DFT results

Task: estimate the DLPNO-CCSD(T)/CBS//B3LYP-D4 plus ωB97M-V/SMD solvation result for the rupture of the Si–N linkage of Si(NH$_{2}$)F$_{2}$–NHSiH$_{3}$ (a molecular model of silicon nitride) on reaction with the F⁻ ion in water (with 3 extra explicit water molecules and 1 M etchant, via an associative route) (remark: this method missed its lab check).
Answer: Gibbs energy of the seventh transition state relative to the separated reactants (Si-N breaks, 25 °C) 20.5 kJ/mol and Gibbs energy of the product complex relative to the separated reactants (25 °C) -46.8 kJ/mol